{"formula": "Si6C5", "sg": "C2/m", "xc": "MACE-MPA-0 (machine-learned potential)", "GH [GPa]": 99.91, "polycrystalline Young's modulus (Hill) [GPa]": 242.4}
{"formula": "cubic ordered Mg₀.₇₅Zn₀.₂₅O", "sg": "Pm3̄m", "xc": "WC", "GH [GPa]": 110.4, "polycrystalline Young's modulus (Hill) [GPa]": 270.9, "C11 [GPa]": 284.2, "C12 [GPa]": 105.8, "C44 [GPa]": 127.3}
{"formula": "rhombohedral Pb₄ZnSe₄S₄", "sg": "R3m", "xc": "PET-OMAD-S (machine-learned potential)", "GH [GPa]": 7.37, "polycrystalline Young's modulus (Hill) [GPa]": 20.56, "C11 [GPa]": 48.56, "C12 [GPa]": 27.79, "C13 [GPa]": 23.19, "C33 [GPa]": 49.50}
{"formula": "defect chalcopyrite zinc aluminum selenide", "xc": "GGA-PBE", "GH [GPa]": 24.17, "polycrystalline Young's modulus (Hill) [GPa]": 59.86, "C11 [GPa]": 57.11, "C12 [GPa]": 25.78, "C13 [GPa]": 29.39}
{"formula": "CdAl2S4", "sg": "Fd-3m", "case": "on the lattice of ZnAl2S4", "xc": "SevenNet-0 (machine-learned potential)", "GH [GPa]": 20.13, "polycrystalline Young's modulus (Hill) [GPa]": 56.89, "C11 [GPa]": 117.7, "C12 [GPa]": 104.2, "C44 [GPa]": 40.22}
{"formula": "trigonal ordered Hg₀.₅Mg₀.₅S", "sg": "P3m1", "xc": "MACE-MPA-0 (machine-learned potential)", "GH [GPa]": 14.72, "polycrystalline Young's modulus (Hill) [GPa]": 40.25, "C11 [GPa]": 73.28, "C12 [GPa]": 44.76, "C13 [GPa]": 34.19, "C33 [GPa]": 83.02}
{"formula": "rhombohedral Al₇P₄As₃", "sg": "R3m", "xc": "GFN1-xTB (tight binding)", "GH [GPa]": 33.96, "polycrystalline Young's modulus (Hill) [GPa]": 87.47, "C11 [GPa]": 122.5, "C12 [GPa]": 46.80, "C13 [GPa]": 37.73, "C33 [GPa]": 129.6}
{"formula": "SnZn3Zr4O12", "sg": "Im-3", "xc": "MACE-MPA-0 (machine-learned potential)", "GH [GPa]": 64.47, "polycrystalline Young's modulus (Hill) [GPa]": 172.0, "C11 [GPa]": 295.1, "C12 [GPa]": 111.2, "C44 [GPa]": 50.66, "Poisson's ratio (Hill)": 0.334}